According to r2SCAN+rVV10, the band of the bend of OH bonded to Si (the lower in wavenumber of 2 such; one mode per cell) at the reacting site after the step O-H* + HfCl4 → O-HfCl3* + HCl on α-quartz SiO2(10-10) with 7.6 vicinal silanols per nm² (1.3 nm² cell) (remark: such values missed their lab check in r2SCAN+rVV10; the product may have lower forms) has a harmonic wavenumber of 1033 cm-1.
At the GGA-PBEsol level, the band of the Si-F stretch of F bonded to Si (the higher in wavenumber of 2 such; one mode per cell) on amorphous Si3N4 with 4.3 F and 4.3 NH per nm² (1.2 nm² cell) (remark: such values missed their lab check in r2SCAN+rVV10; one small patch, and a learned potential made the glass) shows a harmonic wavenumber of 911 cm-1.
At the r2SCAN+rVV10 level, the band of the Ga-O stretch of O bonded to Ga and Si (mixed with the Si-O stretch of O bonded to Ga and Si; one mode per cell) at the reacting site before the step O-H* + O-SiH3* → (O)2SiH2* + H2 (earlier: SiH3(NiPr2) binds at O-H and loses NiPr2 as HNiPr2) on amorphous InGaZnO4 with 6.9 OH per nm² (1.2 nm² cell) (remark: such values missed their lab check in r2SCAN+rVV10; one small patch, and a learned potential made the glass) shows a harmonic wavenumber of 518 cm-1 and a harmonic wavenumber with D in place of H of 477 cm-1.
According to PBEsol at r2SCAN's lattice, a Cu dopant on a Zn site complexed with a N dopant on an O site (CuZn–NO) in wurtzite zinc oxide (P63mc, No. 186) (charge -1, C3v symmetry, local vibrational mode: the highest of 2, 2-fold degenerate) (remark: its lab check passed, but had no case like this; may lie within the host's longitudinal optical band) has a harmonic wavenumber of 598 cm-1.
According to RPBE at r2SCAN's lattice, a B dopant on a Ga site complexed with the N self-interstitial (B_Ga–N_i) in α-gallium nitride (charge +1, Cs symmetry, local vibrational mode: the 3rd highest of 8) has a harmonic wavenumber of 800 cm-1.
At the r2SCAN+rVV10 level, a gain peak (mostly the bend of NH bonded to C and two Mo) in the infrared difference spectrum (after less before, reacting groups only, field normal to the surface, 20 cm-1 line width) of the step aniline → NHPh* + H* (aniline dissociates at a bond to H) on bare Mo(110) surface (1.1 nm² cell) (remark: such values missed their lab check in r2SCAN+rVV10; the product may have lower forms) shows a harmonic wavenumber of 1160 cm-1.
According to GGA-PBEsol, the band of the Si-Si stretch of SiH bonded to two Cl and Si (mixed with the motion of the slab's own bonds; symmetric Si-Cl stretch of Cl bonded to Si; one mode per cell) at the reacting site after the step SiHCl3(g) → SiHCl2* + Cl* (at two neighbouring top atoms (bare Si and bare Si)) on otherwise H-covered Si(111) (1.2 nm² cell) (remark: the product may have lower forms; less sure, as it couples to atoms that were held) has a harmonic wavenumber of 418 cm-1.
According to r2SCAN+rVV10, the band of the C-H stretch of CH bonded to two C and Ru (8 modes per cell) at the reacting site after the step RuCp2 → C10H9Ru* + H* (RuCp2 dissociates at a C-H bond of a ring) on p(2×2)-O on Ru(0001) at a quarter monolayer in hcp hollows (1.0 nm² cell) (remark: such values missed their lab check in r2SCAN+rVV10; the product may have lower forms) has a harmonic wavenumber (intensity-weighted mean) of 3225 cm-1, an anharmonic wavenumber (Morse estimate) of 3099 cm-1 and a harmonic wavenumber with D in place of H of 2395 cm-1.
According to r2SCAN+rVV10, a gain peak (mostly the O-H stretch of hydrogen-bonded OH bonded to two Hf) in the infrared difference spectrum (after less before, reacting groups only, field normal to the surface, 20 cm-1 line width) of the step OH* + MeSO3H → O3SMe* + H2O on hydroxylated m-HfO2(-111) surface (OH coverage: 2.3 nm⁻² terminal, 2.3 nm⁻² bridging) (1.3 nm² cell) (remark: such values missed their lab check in r2SCAN+rVV10; the product may have lower forms) has a harmonic wavenumber of 3719 cm-1.
At the GGA-PBEsol level, the band of the symmetric C-H stretch of CH3 bonded to Si (3 modes per cell) at the reacting site before the step O-SiMe3* + TiCl4 → O-TiCl3* + SiMe3Cl (earlier: SiMe3(NMe2) binds at O-H and loses NMe2 as HNMe2) on (0001)-oriented α-Al2O3 with a hydroxylated surface (15.3 bridging OH sites/nm²) (1.4 nm² cell) (remark: such values missed their lab check in r2SCAN+rVV10) shows a harmonic wavenumber (intensity-weighted mean) of 2936 cm-1.
According to GGA-PBEsol, substitutional Ga complexed with an interstitial O atom (Ga_Ge–O_i) in diamond-cubic germanium (Fd-3m, No. 227) (at the measured lattice, charge -1, C1 but nearly Cs symmetry, local vibrational mode: the 2nd highest of 2) has a harmonic wavenumber (64-site cell, one k-point) of 438 cm-1.
According to PBEsol at r2SCAN's lattice, the O self-interstitial complexed with the O self-interstitial (O_i–O_i) in monoclinic zirconia (charge +1, at a 3-fold site of O, C1 symmetry, local vibrational mode: the highest of 2, mainly a stretch of O-O) (remark: its lab check passed, but had no case like this) has a harmonic wavenumber of 933 cm-1.
According to PBEsol at r2SCAN's lattice, a Hf dopant on an Y site complexed with a N dopant on an O site (HfY–NO) in cubic yttrium oxide (charge 0, C1 symmetry, local vibrational mode: the only one) (remark: its lab check passed, but had no case like this) has a harmonic wavenumber of 683 cm-1.
According to rev-vdW-DF2, the band of the rock of CH3 bonded to N (the 2nd highest in wavenumber of 3 such; one mode per cell) at the reacting site after the step SiMe3(NMe2) → SiMe3* + NMe2* on clean β-Ga2O3(010) surface (1.4 nm² cell) (remark: such values missed their lab check in r2SCAN+rVV10; the product may have lower forms) has a harmonic wavenumber of 1153 cm-1.
According to GGA-PBEsol, the band of the in-plane vibration of H bonded to three Ir (the lower in wavenumber of 2 such; one mode per cell) at the reacting site before the step NMe2* + H* → HNMe2 (earlier: HNMe2 dissociates at a bond to H) on bare Ir(111) (1.0 nm² cell) (remark: such values missed their lab check in r2SCAN+rVV10) has a harmonic wavenumber of 619 cm-1.
According to HSE06 at r2SCAN's lattice, a W dopant on a Hf site complexed with an interstitial H atom (W_Hf–H_i) in ordered Hf0.5Zr0.5O2 (Pc, No. 7) (polar orthorhombic phase, Hf and Zr in alternate (001) planes, charge 0, C1 symmetry, local vibrational mode: the 3rd highest of 3) has a harmonic wavenumber of 1213 cm-1.
At the rev-vdW-DF2 level, the band of the symmetric Al-Si stretch of Si bonded to three Al and two C (mixed with the motion of the slab's own bonds; one mode per cell) at the reacting site after the step SiMe3* → SiMe2* + Me* (earlier: SiMe3(NMe2) dissociates at its bond to NMe2) on bare Al(111) (1.1 nm² cell) (remark: such values missed their lab check in r2SCAN+rVV10; the product may have lower forms) shows a harmonic wavenumber of 288 cm-1.
At the RPBE at r2SCAN's lattice level, a N dopant on a P site complexed with an interstitial H atom (N_P–H_i) in zinc-blende indium phosphide (charge 0, C3v symmetry, local vibrational mode: the 3rd highest of 4, 2-fold degenerate) shows a harmonic wavenumber (64-site cell, one k-point) of 429 cm-1.
According to HSE06 at r2SCAN's lattice, an Al dopant on a La site complexed with an Y dopant on a La site (AlLa–YLa) in hexagonal lanthanum oxide (charge 0, C1 but nearly Cs symmetry, local vibrational mode: the highest of 4, mainly a stretch of O-Al) (remark: its lab check passed, but had no case like this) has a harmonic wavenumber of 694 cm-1.
According to RPBE at r2SCAN's lattice, antisite As on the Ga sublattice complexed with a Si dopant on a Ga site (AsGa–SiGa) in cubic gallium arsenide (charge +1, Cs symmetry, local vibrational mode: the 2nd highest of 3) (remark: the cell may be too small) has a harmonic wavenumber (64-site cell, one k-point) of 386 cm-1.
According to r2SCAN meta-GGA, Mg on Si's site next to interstitial F in 4H-SiC (P63mc) (4H polytype, charge 0, Cs symmetry, local vibrational mode: the 2nd highest of 6, mainly a stretch of C-F) (remark: may lie within the host's longitudinal optical band) has a harmonic wavenumber of 968 cm-1 and a harmonic wavenumber (²⁶Mg in place of ²⁴Mg at the defect's Mg) of 967 cm-1.
At the rev-vdW-DF2 level, the band of the rock of CH3 bonded to N (the highest in wavenumber of 3 such; 3 modes per cell) at the reacting site after the step O-H* + Hf(NMe2)4 → O-Hf(NMe2)3* + HNMe2 on AlN(10-10), with one OH on each top Al and one H on each top N (0.9 nm² cell) (remark: the product may have lower forms) shows a harmonic wavenumber (intensity-weighted mean) of 1230 cm-1.
At the PBEsol at r2SCAN's lattice level, a Cl dopant on a Te site complexed with an interstitial H atom (Cl_Te–H_i) in zinc-blende cadmium telluride (charge 0, Cs symmetry, local vibrational mode: the highest of 4, an asymmetric Cd-H-Cd stretch) (remark: rough, as the stretch pulls hard on its neighbours) shows a harmonic wavenumber (64-site cell, one k-point) of 1346 cm-1.